formula & space group & system & method & mobility of electrons at 300 K by AMSET along the second-best axis [cm²/(V s)] & share of polar phonons in the pure crystal's scattering of electrons at 300 K [%] & mobility with 10¹⁹ electrons per cm³ at 300 K by AMSET [cm²/(V s)] & conductivity with 10¹⁹ electrons per cm³ at 300 K by AMSET [S/cm] & electrons' deformation potential [eV] & electronic permittivity, as AMSET was given it \\
\hline
MgGa2Te4 & I-4 & temperature: 300, carriers: electrons, doping: 19 & DFT-r2SCAN & 89 & 98 & 105 & 169 & 1.1 & 7.7 \\